| formula | system | method | remark | binding energy (positive if bound) relative to interstitial H 8.6 Å into the Si$_{0.5}$Ge$_{0.5}$, Fermi level at the CBM of Si$_{0.5}$Ge$_{0.5}$ [eV] |
|---|---|---|---|---|
| regular Si-Si bond with added H near the interface of SiO$_2$ on relaxed Si$_{0.5}$Ge$_{0.5}$(001) | 0.7 Å into the Si0.5Ge0.5 from interface 2 | r2SCAN | one site in one model; the passivant doesn't stay bonded at the defect; not checked against measurements | 0.31 |